Computed values

* WSSe, nanosheet: TPSS (remark: doubtful) E_vac − E_CBM 3.33 eV
* elemental tin (Fm-3m): DFT-r2SCAN theoretical density 7.195 g/cc, average nearest-neighbor distance 3.384 Å, a 4.785 Å, min. NN distance for Sn 3.384 Å [measured: Sn (white tin, I41/amd): density = 7.3 g/cm³ (293 K)]
* MgZnSi2O6 (R3): DFT (LDA) theoretical density 4.616 g/cc, average nearest-neighbor distance 1.806 Å, a 4.721 Å, c-axis length 13.52 Å, average nearest-neighbor distance at the 6-coordinate Si site 1.792 Å
* cubic vanadium monocarbide: DFT-PBEsol stiffness matrix element C44 194.8 GPa, Poisson's ratio from the Hill-averaged bulk and shear moduli 0.222, longitudinal acoustic velocity (polycrystalline average) 10.30 km/s, polycrystalline transverse sound velocity 6.152 km/s, Debye temperature ΘD from the average sound velocity 983.1 K [measured: Poisson's ratio = 0.22 (cubic)]
* Ba2TiSnSe6 (P4/mmm): DFT-PBEsol calculated E_gap 0.00 eV
* lead zirconate titanate 50/50 (P4/mmm), at 1.5 gigapascals: DFT-PBE (remark: doubtful) electron band mass 0.75 m0
* delta3-molybdenum mononitride, +2.25% strain along [0001], no Poisson relaxation: DFT-PBE average nearest-neighbor distance 2.163 Å, minimum distance from N to its nearest neighbors 2.143 Å, maximum distance from N to its first-shell neighbors 2.264 Å
* MoW3Ta2N6 (P3m1), (11-20) biaxial strain, ε = +3%: r2SCAN+rVV10 calculated E_gap 0.00 eV
* PtRuNa4Sb4 (C2/m): DFT-PBE lowest Γ-point phonon frequency excluding acoustic modes (imaginary reported as negative) 38.14 cm-1
* NiBF5 (P4/n): DFT-r2SCAN net magnetic moment μ 0.00 μB per atom
* GeSc2Se2Te2 (Imm2): CHGNet 0.3.0 (machine-learned potential) atomic volume 26.9 A^3/atom
* Mg3SiGe2N6 (C2/m): DFT-PBEsol (remark: doubtful) electron band mass 0.43 m0